{"formula": "C4H6N10", "sg": "P21/c", "xc": "r2SCAN+rVV10", "average atomic basin volume of carbon from Bader analysis [Å3]": 4.9, "average atomic basin volume of hydrogen from Bader analysis [Å3]": 2.8, "average atomic basin volume of nitrogen from Bader analysis [Å3]": 13.9}
{"formula": "LiIn₂GeBr₅", "sg": "Cmc2₁", "xc": "r2SCAN+rVV10", "average atomic basin volume of lithium from Bader analysis [Å3]": 3.8, "average atomic basin volume of indium from Bader analysis [Å3]": 29.5, "average atomic basin volume of germanium from Bader analysis [Å3]": 18.2, "average atomic basin volume of bromine from Bader analysis [Å3]": 36.7}
{"formula": "Gd₂CuZnAs₂O₂", "sg": "P4̄m2", "xc": "DFT-r2SCAN", "average atomic basin volume of gadolinium from Bader analysis [Å3]": 15.8, "average atomic basin volume of copper from Bader analysis [Å3]": 14.0, "average atomic basin volume of zinc from Bader analysis [Å3]": 13.3, "average atomic basin volume of arsenic from Bader analysis [Å3]": 26.6, "average atomic basin volume of oxygen from Bader analysis [Å3]": 12.5}
{"formula": "Ca₃Au₂Sn₄", "sg": "C2/m", "xc": "DFT-r2SCAN", "average atomic basin volume of calcium from Bader analysis [Å3]": 14.7, "average atomic basin volume of gold from Bader analysis [Å3]": 31.9, "average atomic basin volume of tin from Bader analysis [Å3]": 30.2}
{"formula": "FrKS", "sg": "P4/nmm", "xc": "r2SCAN+rVV10", "average atomic basin volume of francium from Bader analysis [Å3]": 45.0, "average atomic basin volume of potassium from Bader analysis [Å3]": 21.1, "average atomic basin volume of sulfur from Bader analysis [Å3]": 41.8}
{"formula": "Na₃AmV₂O₈", "sg": "P2₁/c", "xc": "DFT-r2SCAN", "average atomic basin volume of sodium from Bader analysis [Å3]": 8.8, "average atomic basin volume of americium from Bader analysis [Å3]": 17.9, "average atomic basin volume of vanadium from Bader analysis [Å3]": 7.6, "average atomic basin volume of oxygen from Bader analysis [Å3]": 17.1}
{"formula": "CaLa5Se6", "sg": "C2/m", "xc": "r2SCAN+rVV10", "average atomic basin volume of calcium from Bader analysis [Å3]": 13.9, "average atomic basin volume of lanthanum from Bader analysis [Å3]": 23.5, "average atomic basin volume of selenium from Bader analysis [Å3]": 33.5}
{"formula": "MgPtAu₂", "sg": "P4/mmm", "xc": "DFT-r2SCAN", "average atomic basin volume of magnesium from Bader analysis [Å3]": 5.3, "average atomic basin volume of platinum from Bader analysis [Å3]": 20.6, "average atomic basin volume of gold from Bader analysis [Å3]": 19.8}
{"formula": "Hf₃Ni₂RhGa₃", "sg": "P6̄2m", "xc": "DFT-r2SCAN", "average atomic basin volume of hafnium from Bader analysis [Å3]": 13.8, "average atomic basin volume of nickel from Bader analysis [Å3]": 17.0, "average atomic basin volume of rhodium from Bader analysis [Å3]": 18.9, "average atomic basin volume of gallium from Bader analysis [Å3]": 15.6}
{"formula": "Sr₂CrNpO₆", "sg": "P1̄", "xc": "r2SCAN+U", "average atomic basin volume of strontium from Bader analysis [Å3]": 16.4, "average atomic basin volume of chromium from Bader analysis [Å3]": 7.7, "average atomic basin volume of neptunium from Bader analysis [Å3]": 14.4, "average atomic basin volume of oxygen from Bader analysis [Å3]": 13.3}
{"formula": "In₃SbTe₂", "sg": "P3̄m1", "xc": "r2SCAN+rVV10", "average atomic basin volume of indium from Bader analysis [Å3]": 22.6, "average atomic basin volume of antimony from Bader analysis [Å3]": 32.8, "average atomic basin volume of tellurium from Bader analysis [Å3]": 36.2}
{"formula": "Y₂NiPtAl₄", "sg": "Amm2", "xc": "DFT-r2SCAN", "average atomic basin volume of yttrium from Bader analysis [Å3]": 16.0, "average atomic basin volume of nickel from Bader analysis [Å3]": 26.9, "average atomic basin volume of platinum from Bader analysis [Å3]": 36.0, "average atomic basin volume of aluminum from Bader analysis [Å3]": 13.2}
{"formula": "CsScIn₂I₆", "sg": "R3", "xc": "r2SCAN+rVV10", "average atomic basin volume of cesium from Bader analysis [Å3]": 42.1, "average atomic basin volume of scandium from Bader analysis [Å3]": 11.7, "average atomic basin volume of indium from Bader analysis [Å3]": 31.4, "average atomic basin volume of iodine from Bader analysis [Å3]": 53.1}
{"formula": "LaZrRh₂", "sg": "P4/mmm", "xc": "DFT-r2SCAN", "average atomic basin volume of lanthanum from Bader analysis [Å3]": 21.2, "average atomic basin volume of zirconium from Bader analysis [Å3]": 13.2, "average atomic basin volume of rhodium from Bader analysis [Å3]": 23.1}
{"formula": "BaAu4Bi", "sg": "F-43m", "xc": "DFT-r2SCAN", "average atomic basin volume of barium from Bader analysis [Å3]": 23.0, "average atomic basin volume of gold from Bader analysis [Å3]": 21.8, "average atomic basin volume of bismuth from Bader analysis [Å3]": 28.2}
{"formula": "MgCoRuP₂", "sg": "I4̄m2", "xc": "DFT-r2SCAN", "average atomic basin volume of magnesium from Bader analysis [Å3]": 5.9, "average atomic basin volume of cobalt from Bader analysis [Å3]": 12.3, "average atomic basin volume of ruthenium from Bader analysis [Å3]": 17.3, "average atomic basin volume of phosphorus from Bader analysis [Å3]": 16.6}
{"formula": "Hf₂Rh₂BiSb", "sg": "Pm", "xc": "DFT-r2SCAN", "average atomic basin volume of hafnium from Bader analysis [Å3]": 15.1, "average atomic basin volume of rhodium from Bader analysis [Å3]": 22.0, "average atomic basin volume of bismuth from Bader analysis [Å3]": 26.8, "average atomic basin volume of antimony from Bader analysis [Å3]": 25.3}
{"formula": "Ca4Ti3O10", "sg": "Pbca", "xc": "DFT-r2SCAN", "average atomic basin volume of calcium from Bader analysis [Å3]": 11.6, "average atomic basin volume of titanium from Bader analysis [Å3]": 6.7, "average atomic basin volume of oxygen from Bader analysis [Å3]": 13.2}
{"formula": "Ru₂HfGa", "sg": "P4/mmm", "xc": "DFT-r2SCAN", "average atomic basin volume of ruthenium from Bader analysis [Å3]": 17.9, "average atomic basin volume of hafnium from Bader analysis [Å3]": 11.9, "average atomic basin volume of gallium from Bader analysis [Å3]": 12.6}
{"formula": "AcIO₄", "sg": "P2₁/c", "xc": "DFT-r2SCAN", "average atomic basin volume of actinium from Bader analysis [Å3]": 21.3, "average atomic basin volume of iodine from Bader analysis [Å3]": 15.0, "average atomic basin volume of oxygen from Bader analysis [Å3]": 14.3}
{"formula": "TiPt₃Ga", "sg": "C2/c", "xc": "DFT-r2SCAN", "average atomic basin volume of titanium from Bader analysis [Å3]": 8.9, "average atomic basin volume of platinum from Bader analysis [Å3]": 18.3, "average atomic basin volume of gallium from Bader analysis [Å3]": 11.3}
{"formula": "C₁₂H₁₄MoO₃Si", "sg": "P1̄", "xc": "r2SCAN+rVV10", "average atomic basin volume of molybdenum from Bader analysis [Å3]": 14.6, "average atomic basin volume of hydrogen from Bader analysis [Å3]": 6.7, "average atomic basin volume of silicon from Bader analysis [Å3]": 4.5, "average atomic basin volume of carbon from Bader analysis [Å3]": 12.0, "average atomic basin volume of oxygen from Bader analysis [Å3]": 20.0}
{"formula": "Sr2Ge2Se5", "sg": "P21/c", "xc": "r2SCAN+rVV10", "average atomic basin volume of strontium from Bader analysis [Å3]": 19.8, "average atomic basin volume of germanium from Bader analysis [Å3]": 16.2, "average atomic basin volume of selenium from Bader analysis [Å3]": 33.3}
{"formula": "AuGaAl", "sg": "F-43m", "xc": "DFT-r2SCAN", "average atomic basin volume of gold from Bader analysis [Å3]": 30.8, "average atomic basin volume of gallium from Bader analysis [Å3]": 15.9, "average atomic basin volume of aluminum from Bader analysis [Å3]": 8.1}